monoclinic (P21/c) Hf0.5Zr0.5O2 with Sr on 6.25% of the cation sites and compensating vacancies on 3.12% of the O sites, clamped to the polar phase's (001) plane at -2% biaxial strain, in its own lowest orientation, one quasi-random Hf15Zr15Sr2O62 cell by r²SCAN+rVV10 (remark: not checked against measurements) → energy referenced to the polar Pca21 film -6.3 meV per formula unit
polar o-phase of ZrO2 (Pca2₁), pinned to the (101) surface mesh of the polar phase at -1% biaxial strain, own lowest-energy film orientation by r²SCAN+rVV10 (remark: not checked against measurements) → energy referenced to the polar Pca21 film 0.0 meV per formula unit